At the r2SCAN meta-GGA level, PdRh2Pt in I-4m2 shows a V/N of 14 Å³/atom.
According to DFT (PBEsol), Pt<sub>7</sub>Ag in Fm-3m has a ν<sub>VRH</sub> of 0.361, a speed of sound (longitudinal, polycrystalline) of 4.306 km/s, a v<sub>t</sub> (polycrystal) of 2.007 km/s and an elastic-constant Debye temperature T<sub>D</sub> of 272.0 K.
According to DFT (PBEsol), ordered W<sub>0.5</sub>Mo<sub>0.5</sub>O<sub>2</sub> in Cmmm has a min. optical phonon freq. at Γ (imag. as negative) of 136.2 cm-1.
At the DFT (PBEsol) level, Hf<sub>2</sub>Si<sub>3</sub>C<sub>5</sub> in Imm2 shows a min. optical phonon freq. at Γ (imag. as negative) of 112.7 cm-1.
According to vdW-DF3-opt2, LaH2I in P-3m1 (+3.6% shear strain between [11-20] and [0001]) has a ΔE vs. the undeformed cell of 0.738 meV per atom and a shear stress τ of 0.312 GPa.
According to HSE06 hybrid DFT, Rb<sub>2</sub>TeO<sub>4</sub> in I4/mmm has a bulk modulus B of 57 GPa.
According to r2SCAN meta-GGA, La<sub>3</sub>Bi<sub>6</sub>SbAs<sub>2</sub> in C2/m (+0.5% equibiaxial strain in (010)) has a min. optical phonon freq. at Γ (imag. as negative) of 17.65 cm-1.
At the RPA@r2SCAN level, Rh<sub>2</sub>ZnGe in P4/mmm shows a formation energy per atom of -0.5 eV atom⁻¹.
At the PET-OMat-S (machine-learned potential) level, GeSi<sub>6</sub>C in P3m1 (lattice parameters set to SnSi<sub>6</sub>C values) (remark: without LO-TO splitting) shows a highest-frequency Γ mode without LO–TO splitting of 579 cm-1.
According to r2SCAN meta-GGA, TaZrCrRu in P4mm (remark: without LO-TO splitting) has a highest-frequency Γ mode without LO–TO splitting of 264 cm-1.
According to SG4, Ca<sub>3</sub>CdO<sub>4</sub> in Cmmm has a Γ-point frequency of the computational cell's topmost phonon branch of 464.6 cm-1.
At the HISS level, K<sub>3</sub>LuBrCl<sub>5</sub> in P1 shows a min. optical phonon freq. at Γ (imag. as negative) of 38.38 cm-1.